First-principles data

hybrid DFT (HSE06) predicts that Pd$_{8}$Cd$_{5}$Au$_{3}$Bi$_{2}$ [Cm] (remark: doubtful: it includes the strain energy of another functional's geometry) has a mixing energy relative to Pd$_{4}$Au$_{4}$Bi and Pd$_{4}$Cd$_{4}$Bi in the I4/mmm structure of -41.97 meV/atom.